TaV<sub>3</sub>Al<sub>12</sub> (P4<sub>2</sub>/mnm)
functional: PBEsol
shear modulus: 105.4 GPa
elastic modulus: 249 GPa

TiWS4 (Cm)
functional: r²SCAN+rVV10
remark: the magnetic order is undecided
magnetic moment: 0.00 μB per atom

CrSnF7 (P21)
functional: r²SCAN+U+rVV10
E<sub>f</sub>: -2.80 eV/atom

SrO2 (Pa-3), (100) surface
functional: r2SCAN
surface energy: 0.57 J/m2

LaCr3As3 (P21/m)
functional: r²SCAN+rVV10
E<sub>f</sub>: -0.58 eV/atom

Co3Ga (P4/mmm)
functional: r2SCAN
magnetic moment: 1.23 μB per atom

NiGeWO<sub>6</sub> (P1)
functional: r²SCAN+U
computed band-gap energy: 3.17 eV

Mn4PdPt3 (I4/mmm), (112) surface
functional: r²SCAN+rVV10
E<sub>vac</sub> − E<sub>F</sub>: 4.45 eV